First-principles data

HSE06 predicts that W2CoPtNi2 [P4mm] has a calculated band gap of 0.00 eV.
SCAN0 predicts that C16H4F6P2O2 [P-1] has a calculated band gap of 2.93 eV.
TM predicts that CsRbAg2Br6 [P4/mmm] (P4/mmm order with 33% unlike pairs) has a calculated band gap of 0.00 eV.
LDA predicts that BeGa2Te4 [I-4] (biaxially strained by -1% in the (001) plane) has a calculated band gap of 0.80 eV.
r2SCAN predicts that Ta2Mo5 [R-3m] (biaxially strained by +1% in the (10-10) plane) has a calculated band gap of 0.00 eV.
HSE06 gives Nb5Ni2 [I4/mmm] (8 GPa) a calculated band gap of 0.00 eV.
sX-LDA gives AgAuN2O6 [P2] (4 GPa) a calculated band gap of 2.81 eV.
optPBE-vdW predicts that KNbS3 [Amm2] (-3.6% [001] uniaxial strain, lateral dimensions fixed) (remark: doubtful: it relaxed to a cell whose proportions differ from the given one's by over 8%) has a calculated band gap of 0.56 eV.
HSEsol gives delta-AuSn [P63/mmc] (+2% biaxial strain in the (0001) plane) a calculated band gap of 0.00 eV. In the lab, unstrained AuSn (B8_1, P63/mmc) shows a band gap of 0 eV (a metal, no gap).
HSE06@PBE gives Zn6SSe2Te3 [Pm] a calculated band gap of 1.86 eV.
HSE06 predicts that KAlSe2 [I4/mcm] ((001)-plane biaxial strain: +2.4%, cell clamped out of plane) has a calculated band gap of 3.81 eV.
HSE06 gives Ga2Al5Sb7 [R3m] a calculated band gap of 1.29 eV.
r2SCANh gives Sn2SeTe [Pmn21] (uniaxial strain ε = +2.4% along [100]) a calculated band gap of 1.05 eV.
HSE06 predicts that Sc3Ru2Ga [P4/mmm] (+1% biaxial strain in the (001) plane) has a calculated band gap of 0.00 eV.
HSEsol gives C7H7N5O2S [P-1] (6 GPa) a calculated band gap of 4.36 eV.
r2SCAN gives COTe [R3m] (at 1 GPa) a calculated band gap of 2.93 eV.